compound  symmetry  method  remark  E<sub>mix</sub> (ref. NiPt and CoPt, both C2/m) [meV per atom]
CoNiPt2  P-1  HSE06  doubtful: it includes the strain energy of another functional's geometry  -22.60